First-principles data

a-InGaZnO<sub>4</sub>, O atom (of a hydroxyl; neighbours Zn at 1.94 Å (which has 4 O), Zn at 1.95 Å (4 O), In at 2.56 Å (4 O); H at 0.995 Å; 1.0 Å from the defect) at interstitial H (charge -1; as a hydroxyl; nearest metals Zn at 2.4 Å, Zn at 2.4 Å, Zn at 2.4 Å, Zn at 2.9 Å and Zn at 3.0 Å)
functional: HSE06 on r²SCAN geometries
remark: such values missed their lab check; a learned potential made the glass; metals trap two of the electrons, and in HSE06 such forms are almost never as stable as charge +1; includes a lasting rearrangement of the glass; the sign means little, as η is near 1
electric quadrupole coupling constant C_Q of the O-17 nucleus: 4.96 MHz
η<sub>Q</sub>: 0.92